Computed values

formula & system & functional & maximum magnitude of the restoring force acting on the outgoing SiH [eV/Å] & Δz(SiH) at peak force [angstrom] & ejection angle from the surface normal as the SiH clears the surface [°] & E$_{trans}$,∥(SiH) on clearing the surface [eV] & rotation-vibration kinetic energy of the SiH fragment as it breaks free of the surface [eV] & E$_{k}$(slab) when the SiH gets clear of the surface [eV] \\
\hline
clean Si(100)-p(2×2) buckled-dimer surface after addition of 1.7 H atoms per nm² & recoil ejection of SiH from the surface, recoil: 9.505 eV to whole SiH, direction: outward normal, Si-Si bonds to surface: 3, depth of group's Si below highest atom: 1.38 Å, cell: 1.18 nm², temperature: 0 K, one trajectory & r2SCAN molecular dynamics & 4.57 & 1.06 & 34 & 0.47 & 0.07 & 0.74 \\